Computed values

Task: estimate the PBE result for CoNi2Ru (Cc).
Answer: calculated band-gap energy 0.00 eV